Task: estimate the r2SCAN result for an O atom (bonded to 1 In, 1 Ga and 2 Zn at 1.89 to 2.30 Å) in amorphous-phase InGaZnO4 (defect-free, melt-quenched sample 3) (remark: such values missed their lab check; a learned potential made the glass).
Answer: oxygen-17 quadrupolar coupling C_Q 3.03 MHz and asymmetry η_Q of the quadrupole coupling tensor 0.27